Calculated properties

crystal	space group	system	method	density of states within about 0.2 eV of the Fermi level [states/eV per atom]
Zr₂Ni	I4/mcm	(101) face, 8.0 Å film	DFT (r2SCAN)	1.150